DFT results

revPBE predicts that the (111) surface of VPt3 in Pm-3m (8.9 Å film) has a net moment of 0.22 μB per atom.
PBE gives the (010) surface of CrAs in Pnma (3.6 Å film) a net moment of 1.33 μB per atom.
PBEsol predicts that the (111) surface of bcc Fe in Im-3m (4.0 Å film) has a net moment of 2.66 μB per atom.
PBEsol predicts that a (110)-oriented film of CoFe intermetallic (approximately 10 Å thick, with Al on the outermost Fe sites) has a net moment of 1.43 μB per atom.